Computed values

formula; symmetry; method; difference between the lowest direct and fundamental band gaps (E_dir − Eg) in DD-r2SCANH [eV]
(C4H4N2)(C2I2); P-1; DD-r²SCANH with spin-orbit coupling; 0.14